Tm4S3 (R-3m, rhombohedral) / r2SCAN+rVV10 / E_f: -1.92 eV atom⁻¹